Computed values

We ran DFT-HSE06 on a Li substitutional on Ge (Li_{Ge}) (site 3 of 5) in SnGe5S3Te3 (P1) (substituted fraction x = 1/10) and found that its calculated largest energy gap near the Fermi level is 0.480 eV and its calculated energy separation between the highest filled and lowest empty states is 0.000 eV.

When a Mn substitutional on Zn (Mn_{Zn}) (6-fold site) in zinc molybdenum oxide Zn2Mo3O8 (P6_3mc) (substituted fraction x = 1/4) is calculated with r²SCAN+rVV10, the cell spin magnetic moment is 5 μ_B and the highest spin magnetic moment among all atomic sites is 4.243 μ_B.

When the (100) surface plane of Pt-Pd-Ni compound PtPd3Ni4 (I4/mmm) (film thickness 9.4 Å) is calculated with AM05, the magnetic moment per atom is 0.56 Bohr magnetons per atom.

We ran DFT-PBEsol on the Mg-In-Ga compound MgIn2Ga (I-4m2) and found that its elastic Debye temperature θD is 151.3 K.

We ran DFT-PBEsol on the V-W compound V4W3 (I4/mmm) and found that its calculated Eg is 0.00 eV.

When the Ti-Nb-Mo compound TiNb5Mo6 (Immm) is calculated with r²SCAN+rVV10, the DOS within ~0.4 eV of EF is 0.845 states/eV per atom.

We ran DFT-HSE06 on a neutral Cr-on-Ti antisite (Cr_{Ti}) in chromium titanium hafnium nitride Cr2TiHf2N5 (R-3m) (supercell of 40 atoms) (remark: doubtful) and found that its cell spin magnetic moment is 23.72 μ_B.

We ran DFT-r2SCAN on Al2BAs3 (I-4m2) and found that its calculated Eg is 1.14 eV.